Formula; Symmetry; System; Functional; Remark; Result
PmHCl2; R3m; -; optB86b-vdW; 4f levels left out; calculated bandgap 4.13 eV
ordered AgInSe0.5S1.5; C2; -; G₀W₀@r2SCAN; -; "electron complexity factor (G0W0) 0.9; smallest principal electron effective mass (G₀W₀) 0.14 m₀; largest principal electron effective mass (G₀W₀) 0.16 m₀; assured n-type complexity factor calculated with G0W0 0.9; assured electron density-of-states effective mass (G0W0) 0.14 m₀"
SnGa2Te; I-42d; -; HSE06 with spin-orbit coupling; -; "difference between the direct and fundamental band gaps (HSE06+SOC) 0.00 eV; SOC-induced band gap narrowing (HSE06) 0.20 eV"
HgNa2GeTe4; I-42m; -; Boltzmann equation in the hybrid HSE06; -; mode-averaged phonon linewidth normalized by frequency at 300 K with the HSE06 hybrid functional 36.1 %
InGeTe; R-3m; -; r2SCAN with spin-orbit coupling; -; E_inv (r2SCAN, negative for inverted bands) -0.17 eV
ZrMnO3; R3c; -; r2SCANh; -; net spin moment 0.00 Bohr magnetons per atom
ordered Mg0.2Hg0.8Te; I-4; temperature: 300, mass of: Mg, mass: 200.6; Boltzmann equation in the hybrid HSE06, with Mg's mass set to 200.6; -; "coherence fraction κ_C/κ_L at 300 K (HSE06 phonon BTE, one element's mass changed) 7.51 %; 4ph share of the total scattering rate of heat-carrying phonons at 300 K (HSE06 phonon BTE, mass substitution on one element) 37.8 %; Λ_50% of κ_L accumulation (300 K, BTE, HSE06, one element's mass changed) 72.2 nm; a-axis phonon thermal conductivity κ_ph at T = 300 K from HSE06 Boltzmann transport with one element's mass artificially changed 1.25 W m-1 K-1; lattice thermal conductivity along the b axis at 300 K from the Boltzmann transport equation in HSE06 with the atomic mass of one element changed 1.25 W m-1 K-1; c-axis lattice thermal conductivity κ_l at T = 300 K from Boltzmann transport with the HSE06 hybrid functional and a modified mass for one element 1.17 W m-1 K-1"
Sc4AsTe3; Cmmm; (201) surface; r2SCAN+rVV10; -; specific surface energy 0.59 J/m^2
ZrZn; Pm-3m; (211) surface; DFT-r2SCAN; -; specific surface energy 1.90 J/m^2
Zr4BN; Imma; -; DFT-r2SCAN; -; minimum eigenvalue of the electron-phonon resistivity tensor ρ_e-ph at 300 K 27.34 micro-ohm cm
Hf3ZrO8; I-42m; -; DFT-HSE06; -; average volume per atom 11.1 A^3/atom
Bi4SnIn4; I4/m; -; r2SCAN+rVV10; -; "spin polarization of the current (negative for minority spin) 0.00 %; rms group velocity of electrons at the Fermi energy 8.42 10⁵ m/s; minimum plasma energy ħω_p over all directions 6.04 eV; resistivity × mean free path (ρλ) 11.7 10⁻¹⁶ Ω m²; resistivity–mean free path product along the most favorable axis 11.5 10⁻¹⁶ Ω m²; ρ_0λ along the worst transport axis 11.8 10⁻¹⁶ Ω m²"